First-principles data

Within HSE06, O vacancy near the amorphous Hf0.5Zr0.5O2/amorphous SiO2 interface (5.6 Å into the amorphous Hf0.5Zr0.5O2 from interface 1, at a site bonded to 3 Zr) (remark: one site in one model; the glass itself may hold the carrier; this method missed its lab check) is found to have a (+1/0) charge transition level above the VBM of amorphous Hf0.5Zr0.5O2 of 4.36 eV, an energy from the +1/0 transition level up to the amorphous Hf0.5Zr0.5O2 CBM of 0.95 eV, a (+1/0) charge transition level above the VBM of amorphous SiO2 of 5.04 eV and an energy from the +1/0 transition level up to the amorphous SiO2 CBM of 2.43 eV.